First-principles data

According to PBE, monoclinic Si$_{2}$CO$_{6}$ (C2, no. 5) (+2.4% [010] uniaxial strain) has an average electron effective mass of 0.78 m_0.

At the optB88-vdW level, InGa4N5 (R3m) shows an average electron effective mass of 0.10 m_0.

According to r2SCAN, orthorhombic Pb$_{2}$STe (Pmm2, no. 25) (-1.5% isotropic strain within the (100) plane) has an average electron effective mass of 0.21 m_0.

According to PBEsol+D3(BJ), monoclinic Ge$_{3}$Si$_{3}$N$_{8}$ (Pm, no. 6) (-1% [001] uniaxial strain) has an average electron effective mass of 0.38 m_0.

At the r2SCAN level, orthorhombic SnPb$_{2}$GeS$_{6}$ (Amm2, no. 38) shows an average electron effective mass of 0.23 m_0.

At the PBE level, Ca3WO6 (P21/c) (+0.8% biaxial strain in the (001) plane) shows an average electron effective mass of 1.14 m_0.

According to PBEsol, monoclinic Al$_{3}$Ga$_{2}$InP$_{6}$ (Cm, no. 8) (+1.6% [001] uniaxial strain) has an average electron effective mass of 0.34 m_0.

At the PBE level, orthorhombic SnSi$_{3}$O$_{8}$ (Cmmm, no. 65) (+1% isotropic strain within the (001) plane) shows an average electron effective mass of 0.33 m_0.

According to LAK, LiAlS2 (R3m) has an average electron effective mass of 0.31 m_0.

At the PBEsol level, trigonal ZnHgS$_{2}$ (P3m1, no. 156) shows an average electron effective mass of 0.06 m_0.

According to PW91, orthorhombic Pb$_{2}$SSe (Pmm2, no. 25) has an average electron effective mass of 0.13 m_0.

At the LDA level, KCuTiN2 (P-4m2) (+1% biaxial strain in the (001) plane) shows an average electron effective mass of 0.48 m_0.

At the GFN1-xTB (tight binding) level, trigonal SiC (P3m1, no. 156) (-1.5% isotropic strain within the (10$\bar{1}$0) plane) shows an average electron effective mass of 0.60 m_0. As measured, unstrained SiC (α, wurtzite, P63mc) has an electron mass of 0.6 m_e.

According to PBE, rhombohedral CdCaF$_{4}$ (R$\bar{3}$m, no. 166) (+0.75% isotropic strain within the (10$\bar{1}$0) plane) has an average electron effective mass of 0.56 m_0.

At the PBEsol level, orthorhombic ZrO$_{2}$ (Pnma, no. 62) shows an average electron effective mass of 0.74 m_0.

According to PBEsol, monoclinic Zn$_{4}$Se$_{2}$STe (Pm, no. 6) (+1.5% isotropic strain within the (010) plane) has an average electron effective mass of 0.10 m_0.